With DFT-PBEsol, we obtain for Ga2AlPAs2 [I-4m2, no. 119] ((001)-plane biaxial strain: +0.8%) a volume of 22.1 Å³ per atom.

With HISS, we obtain for Ti6Ga2O [P-3m1, no. 164] a volume of 14.4 Å³ per atom.